First-principles data

Formula & Case & Method & Remark & Transition-state energy of a proton's move on adsorption (relative to the separated reactants) [eV] \\
\hline
amorphous Ta₂O₅ with 4.7×10¹⁴ OH/cm² & reaction O-H* + MoO2Cl2 → O-MoOCl2(OH)*, 1.27 nm² periodic slab model & HSE06-D3(BJ)//r2SCAN+rVV10 & r2SCAN+rVV10 missed its lab check on barriers; a lower path may exist; a proton moves first, over the path's highest saddle; one patch of a glass that a learned potential made; the slab has a lower form & -1.21 \\